r2SCAN+rVV10 gives tetragonal MgCd2TeSe2 (space group I-4m2) a bulk modulus of 48 GPa.